| Compound | Case | Method | Remark | Minimum segregation energy over all sites, relative to a substitutional site in bulk HfO2 (negative if bound) [eV] |
|---|---|---|---|---|
| La in place of Hf at the (101) twin boundary in m-HfO2 | q = -1, areal solute density of 1 per 0.82 nm² | HSE06 hybrid DFT | not checked against measurements; no finite-size charge correction | -0.78 |